Computed values

At the r2SCAN+rVV10 level, the etch step (*O)3Si(OH) + HF(g) + NH3(g) → (*O)2SiF(OH) + *OH + NH3(g) (HF breaking the Si-O back bond, with NH3 as the proton's relay) on hydroxylated α-cristobalite SiO<sub>2</sub>(101) surface with a single-silanol density of 4.9 OH/nm² (1.63 nm² cell) (remark: the saddle covers only a later part of the step) shows a zero-point correction to the transition-state energy (relative to the separated reactants) of 0.20 eV.
At the ωB97X-D3(BJ) level, the entrance-channel complex of the gas-phase WHCl<sub>4</sub> + AlH<sub>3</sub> → WH<sub>2</sub>Cl<sub>3</sub> + AlH<sub>2</sub>Cl exchange reaction (doublet) shows an entropy at 298 K and 1 bar relative to the separated reactants of -162.8 J/(mol K), a W-Al distance (additional bond between the two reactants) of 2.79 Å, a W-Al Mayer bond order (additional bond between the two reactants) of 0.41, a H-Al distance (additional bond between the two reactants) of 1.73 Å, a H-Al Mayer bond order (additional bond between the two reactants) of 0.38 and a total Hirshfeld charge on the first reactant's atoms of -0.07 e.
According to LC-ωPBE-D3(BJ)/SMD//B3LYP-D4, Ge–Ge oxidation by H<sub>2</sub>SO<sub>5</sub>(aq) in the GeH<sub>2</sub>(OH)-GeH<sub>3</sub> cluster model of Ge (3 further explicit waters, etchant at 1 mol/L, its parts already together, multistep oxidation) (remark: this method missed its lab check) has a Gibbs energy of the product complex relative to the separated reactants (25 °C) of -385.6 kJ/mol.
According to PBEsol ΔSCF on r2SCAN+rVV10 geometries, a surface Zn atom (bonded to 3 O, and to Br of the adsorbate; 1.1 Å below the adsorbate-free surface's top heavy atom; one of 2 alike) beside the adsorbed product of the step O-H* + SnBr4 → O-SnBr3* + HBr on hydroxylated wurtzite ZnO(0001), with 5.6 bridging OH per nm² (coverage 0.92 per nm²) (remark: its lab check passed, but had no case like this; the slab has an unscreened polarization field; the slab's own field lowers the top's lines by roughly 0.2 eV against the substrate's; its calibration, in a metal, may not carry over; the product may have lower forms) has a core-level Zn 2p3/2 binding energy (from the vacuum level of the adsorbate-free surface, calibrated to one measured line) of 1024.43 eV.